Computed values

* amorphous InGaZnO4 (cooled at 3 K/ps), In atom (bonded to 6 O at 2.09 to 2.38 Å), defect-free, quenched sample 4: LAK on r2SCAN geometries (remark: such values missed their lab check, which had only other elements; a learned potential made the glass) ¹¹⁵In NQCC (C_Q) -232 MHz